W4AlGeC2 (P-6m2) was studied in HSE06 hybrid DFT, where its ΔEf equals 0.12 eV atom⁻¹.
Within r²SCAN-L, HfVAg intermetallic (P4/nmm) (remark: doubtful: it includes the strain energy of another functional's geometry) is found to have a ΔEf of 0.02 eV atom⁻¹.
Al7Sb5As2 (R3m) was studied in r²SCAN+rVV10 (remark: doubtful: it includes the strain energy of another functional's geometry), where its ΔEf equals -0.30 eV atom⁻¹.
Ti3In intermetallic (P4/mmm) was studied in rev-vdW-DF2, where its ΔEf equals -0.09 eV atom⁻¹.
When Bi2Te3 (R-3m) is measured, the formation enthalpy is -77.38 kJ/mol (273 K, metal solution calorimetry). bismuth telluride (Bi2Te3) (I41md) was studied in r2SCAN meta-GGA (remark: doubtful: it relaxed to a cell whose proportions differ from the given one's by over 8%), where its ΔEf equals -0.03 eV atom⁻¹.
ScHf2In3 intermetallic (Cmmm) was studied in PET-MAD-S 1.6 (machine-learned potential), where its ΔEf equals -0.32 eV atom⁻¹.
Mn6Fe3Co2Ni intermetallic (Cc) was studied in r2SCAN meta-GGA, where its ΔEf equals 0.47 eV atom⁻¹.
Cu3BrI2 (Imm2) was studied in PET-OMAD-S (machine-learned potential), where its ΔEf equals -0.26 eV atom⁻¹.
HfRu2TiN2 (Pm) was studied in r2SCAN meta-GGA, where its ΔEf equals -0.70 eV atom⁻¹.
titanium aluminum tantalum oxide (TiAlTa2O8) (P2) was studied in DFT (PBEsol), where its ΔEf equals -2.98 eV atom⁻¹.
hafnium selenide (Hf5Se4) (I4/m) was studied in r²SCAN-L (remark: doubtful: it includes the strain energy of another functional's geometry), where its ΔEf equals -0.97 eV atom⁻¹.
hafnium titanium niobium silicide (HfTiNb2Si4) (Pmmm) was studied in DFT (PBEsol), where its ΔEf equals -0.49 eV atom⁻¹.